Hf$_3$Zr$_2$C$_2$N$_3$ [R3m] by PBE => density of states within about 0.2 eV of the Fermi level 0.239 states/eV per atom
Co2GaAl [P4/mmm], +2% uniaxial strain along [110] by PBE => density of states within about 0.2 eV of the Fermi level 0.570 states/eV per atom, mean Fermi velocity 2.377 10⁵ m/s, energy relative to the unstrained cell 3.613 meV/atom, uniaxial stress, positive in tension 4.793 GPa
Au$_6$HgSn [R$\bar{3}$m] by PBE => density of states within about 0.2 eV of the Fermi level 0.276 states/eV per atom
WCrN$_2$ [P3m1], at the lattice parameters of WMoN$_2$ by PBE => density of states within about 0.2 eV of the Fermi level 0.305 states/eV per atom, mean Fermi velocity 3.067 10⁵ m/s, spin polarisation near the Fermi level 25.22 %, largest spin moment on one atom 1.986 μB, Drude plasma energy (mean over directions) 2.799 eV, Drude plasma energy (in the basal plane) 3.289 eV
Ni3Zn3GaSb [Amm2], -1.2% biaxial strain in the (001) plane by WC => density of states within about 0.2 eV of the Fermi level 0.427 states/eV per atom
VZn2Al [P4/mmm] by PBEsol => density of states within about 0.2 eV of the Fermi level 0.331 states/eV per atom, mean Fermi velocity 4.452 10⁵ m/s
Ga$_4$N$_3$As [Amm2], at 1.5 GPa by r²SCAN+SOC => density of states within about 0.2 eV of the Fermi level 0.061 states/eV per atom
LaLiGa3 [I-4m2], on the lattice of LaCuGa3 by LDA => density of states within about 0.2 eV of the Fermi level 0.308 states/eV per atom
RhCo3 [Cmmm], -0.8% biaxial strain in the (010) plane by PBE => density of states within about 0.2 eV of the Fermi level 1.327 states/eV per atom, spin polarisation near the Fermi level -58.14 %, largest spin moment on one atom 1.847 μB, energy relative to the unstrained cell 1.461 meV/atom, mean in-plane stress, positive in tension -2.203 GPa
VMoN$_2$ [R$\bar{3}$m], at the lattice parameters of ZrMoN$_2$ by WC => density of states within about 0.2 eV of the Fermi level 1.010 states/eV per atom, mean Fermi velocity 2.730 10⁵ m/s, spin polarisation near the Fermi level 46.29 %, largest spin moment on one atom 1.464 μB
fcc Ni by PBEsol => density of states within about 0.2 eV of the Fermi level 1.632 states/eV per atom, mean Fermi velocity 2.877 10⁵ m/s, spin polarisation near the Fermi level -79.20 %, shear modulus (Hill average) 104.2 GPa, Young's modulus (Hill average) 270.9 GPa, elastic constant C11 310.7 GPa [observed: shear modulus = 77 GPa, Young's modulus = 210 GPa (298 K), C11 = 251 GPa (fcc, single crystal)]
delafossite PdCoO$_2$ by r2SCAN (remark: doubtful) => density of states within about 0.2 eV of the Fermi level 0.121 states/eV per atom